{"compound": "Al-site Ru at the [1-10] symmetric tilt Σ3 (111) grain boundary in CsCl-type RuAl", "system": "substituting on the most compressed Al site, one antisite atom per 0.62 nm²", "method": "DFT-r2SCAN", "remark": "not checked against measurements", "bulk-to-segregation-site energy difference for the solute, substitutional in bulk RuAl as reference (negative = exothermic segregation) [eV]": 0.09}